1. NaAlSiSe4 (I-4): HSE06 density 3.520 g/cm³, mean distance to the nearest neighbour 2.389 Å, lattice constant a 6.395 Å, lattice constant c 9.088 Å, mean distance from the Na site to its 4 nearest neighbours 2.924 Å
2. ordered Sb2S0.5Se2.5 (C2/m): r2SCAN density 5.208 g/cm³, mean distance to the nearest neighbour 2.650 Å, lattice constant a 18.43 Å, lattice constant b 4.053 Å, lattice constant c 7.946 Å, β of the conventional cell 100.9 °